According to vdW-DF-C09, Fe1 La1 Na1 O6 Ta1 (space group F-43m) (remark: doubtful: it includes the strain energy of another functional's geometry) has a formation energy from the elements of -2.7 eV atom⁻¹.

According to r²SCAN, N1 Pt3 (space group P6_322) has a formation energy from the elements of 0.7 eV atom⁻¹.

At the PBE level, Cu2 Pt1 (space group P-3m1) shows a formation energy from the elements of -0.1 eV atom⁻¹.

According to PW91, In2 N7 Sc3 Y2 (space group Imm2) (remark: doubtful: it includes the strain energy of another functional's geometry) has a formation energy from the elements of -1.2 eV atom⁻¹.

According to PET-OMat-S (machine-learned potential), C1 Li1 (space group F-43m) has a formation energy from the elements of 2.3 eV atom⁻¹. When Li2C2 (orthorhombic, Immm) is measured, the formation enthalpy is -59.5 kJ/mol (298.15 K).

According to LDA, In1 Na1 O1 (space group P-42m) (remark: doubtful: it includes the strain energy of another functional's geometry) has a formation energy from the elements of -0.9 eV atom⁻¹.

According to SevenNet-l3i5 (machine-learned potential), Cr1 N3 Nb1 W1 (space group R32) has a formation energy from the elements of -0.5 eV atom⁻¹.

According to MACE-MPA-0 (machine-learned potential), La1 Lu1 O3 (space group R-3c) has a formation energy from the elements of -3.7 eV atom⁻¹.